Calculated properties

Task: estimate the DFT (PBE) result for B₂BeCo₂ in Immm.
Answer: magnetic moment 0.0 μ_B/atom

Task: estimate the r2SCAN+U result for F₂FeO₆S₂ in P1.
Answer: magnetic moment 0.0 μ_B/atom

Task: estimate the r2SCAN meta-GGA result for FeIrRh in Cmmm.
Answer: magnetic moment 0.0 μ_B/atom

Task: estimate the r2SCAN+U result for Fe3AlO6 in R3.
Answer: magnetic moment 0.5 μ_B/atom

Q: What does r2SCAN+rVV10 give for Bi₂LuTe₃U₃ in P6₃/mcm?
A: The magnetic moment is 1.1 μ_B/atom.

Q: What does r2SCAN meta-GGA give for Li₅O₁₁ in Imm2 (remark: the magnetic order is undecided)?
A: The magnetic moment is 0.3 μ_B/atom.

Q: What does r2SCAN meta-GGA give for monoclinic Lu2O3 in C2/m?
A: The magnetic moment is 0.0 μ_B/atom.

Q: What does r2SCAN meta-GGA give for InPt₂S₂Sb in P2₁?
A: The magnetic moment is 0.0 μ_B/atom.

Task: estimate the r2SCAN meta-GGA result for GeHg₂Se₄ in I-4.
Answer: magnetic moment 0.0 μ_B/atom

Task: estimate the r2SCAN+U+rVV10 result for FeI₆LiRu in P312.
Answer: magnetic moment 0.0 μ_B/atom

Q: What does DFT (PBE) give for TeSeO4 in Ima2?
A: The magnetic moment is 0.0 μ_B/atom.

Q: What does DFT (PBE) give for ZrOF2 in Imma?
A: The magnetic moment is 0.0 μ_B/atom.

Task: estimate the r2SCAN+rVV10 result for FeMnNiO₄ in Imma.
Answer: magnetic moment 0.1 μ_B/atom

Q: What does r2SCAN+rVV10 give for F₆OS₂Si in P1?
A: The magnetic moment is 0.0 μ_B/atom.

Q: What does r2SCAN meta-GGA give for CeCo₂Ni₂Si in Amm2?
A: The magnetic moment is 0.4 μ_B/atom.

Q: What does DFT (PBE) give for NbSiTa in P4/mbm?
A: The magnetic moment is 0.0 μ_B/atom.

Task: estimate the r2SCAN+U result for Mn2CrO6 in P-1.
Answer: magnetic moment 0.0 μ_B/atom

Q: What does r2SCAN meta-GGA give for AuCdAl in F-43m?
A: The magnetic moment is 0.0 μ_B/atom.

Task: estimate the r2SCAN+U result for CrMnO₄ in Imma (remark: the magnetic order is undecided).
Answer: magnetic moment 0.8 μ_B/atom
When Mn0.5Cr0.5O2 (alloy, orthorhombically distorted rutile, CaCl2 type, Pnnm) is measured, the saturation moment per atom is 0.107 μB.

Q: What does r2SCAN+U give for C₂MgMnO₆ in R32?
A: The magnetic moment is 0.0 μ_B/atom.

Task: estimate the r2SCAN meta-GGA result for Co₆Hf₂Ta₅ in R-3m.
Answer: magnetic moment 0.0 μ_B/atom

Q: What does DFT (PBEsol) give for As₂FeV₃ in P-4m2 (remark: the magnetic order is undecided)?
A: The magnetic moment is 0.1 μ_B/atom.

Q: What does DFT (PBE) give for CaCo2 in P63/mmc?
A: The magnetic moment is 0.9 μ_B/atom.

Task: estimate the r2SCAN+rVV10 result for Be₆F₁₇K₃Li₂ in R3.
Answer: magnetic moment 0.0 μ_B/atom